Calculated properties

Calculations on an isolated slab with 8 metal-atom layers built from bulk P42/nmc HfO2 in the (112) orientation (indexed in a 3.6 × 3.6 × 5.2 Å basis, double-sided H2O adsorption, 2 per side per 36 Å² cell) with r2SCAN+rVV10 (remark: not checked against measurements; it may have no barrier to the lower form; sensitive to the arrangement of H; only metastable) yield an absolute difference in E_vac between the top and bottom surfaces of 0.02 eV.
With HSE06//r2SCAN+rVV10, we obtain for the removal of one surface atom as H2O(g) on α-quartz SiO2(10-10) with 7.6 vicinal silanols per nm², after adsorbing 6.1 HCl per nm² (simulation cell with a 1.31 nm² cross-section parallel to the surface) (remark: not checked against measurements; an upper bound) a ΔE_removal at the most favorable site found, with any ligands drawn from the surface of 0.73 eV.
With ωB97M-V with measured sublimation enthalpies, we obtain for the reaction Mo(PhEt)2(g) + 32 H2O(g) → Mo(s) + 16 CO2(g) + 42 H2(g) (PhEt: ethylbenzene) (remark: this method missed its lab check) a heat of reaction at 298 K (ΔH) of 13.41 eV.
Calculations on gaseous InMe2Br (name: bromodimethylindium) with G0W0@ωB97X-D3(BJ)//ωB97X-D3(BJ) (remark: not checked against measurements) yield an EB of occupied level 8 (numbered from the HOMO, degenerate levels grouped) of 22.1 eV, an EB of occupied level 9 (numbered from the HOMO, degenerate levels grouped) of 22.9 eV, an EB of occupied level 10 (numbered from the HOMO, degenerate levels grouped) of 24.7 eV and an EB of occupied level 11 (numbered from the HOMO, degenerate levels grouped) of 24.8 eV.
Calculations on a C atom (bonded to H, C and S, and to Ge of the surface; one of 2 alike) of intact adsorbed thiophene on adsorbate-free Ge(100) with buckled Ge-Ge dimers in a p(2×2) arrangement (coverage 0.78 × 10¹⁴ cm⁻²) with r2SCAN on r2SCAN+rVV10 geometries yield a net Bader charge of the carbon atom in the ground state of -0.37 e, a Bader atomic charge q(C) in the core-hole final state, hole charge counted of -1.17 e, an adsorbate Bader electron gain in the core-hole state (overstates charge transfer) of 0.56 and a peak-to-peak variation of the initial-state carbon 1s shift among like atoms of 0.05 eV.
Calculations on a C atom (in a molecule with no bond to the surface; bonded to O and Co; one of 6 alike) of intact adsorbed dicobalt hexacarbonyl tert-butylacetylene on hydroxylated α-Al2O3(0001) slab carrying 15.3 bridging OH groups per square nanometer of surface (coverage 0.73 × 10¹⁴ cm⁻²) with r2SCAN on r2SCAN+rVV10 geometries (remark: less sure, as electrons probably drifted into a level that the hole pulls down) yield a Bader atomic charge q(C) in the core-hole final state, hole charge counted of 0.44 e and an adsorbate Bader electron gain in the core-hole state (overstates charge transfer) of 0.08.
Calculations on an ordered monolayer of the phosphonic acid C12H24F3O3P (R-PO(OH)2 → RPO3H* + ½ H2, R = 12,12,12-trifluorododecyl) on clean Rh(111) (1-molecule cell, 3.22 molecules/nm²) with r2SCAN+rVV10 on rev-vdW-DF2 geometries (remark: not checked against measurements) yield an energy of reaction per attached molecule starting from the unfunctionalised substrate and the gas (negative if downhill) of -2.72 eV and a bare-surface work function Φ0 of 5.26 eV.
With r2SCAN, we obtain for an O atom (bonded to 1 Ga and 2 Zn; 2.75 Å from the defect) at an O vacancy (charge 0; the missing O was bonded to 2 Ga and 1 Zn; nearest metals Ga at 1.2 Å, Ga at 1.7 Å, Zn at 2.7 Å, Ga at 3.1 Å and Zn at 3.3 Å) in amorphous Ga-Zn oxide (Ga:Zn = 1:1) (remark: not checked against measurements; a learned potential made the glass; with the core hole its sign may differ) an initial-state O 1s binding energy relative to the average for oxygen in the defect-free film of 0.13 eV and an initial-state ΔBE(O 1s) vs. the same atom without the defect of -0.14 eV.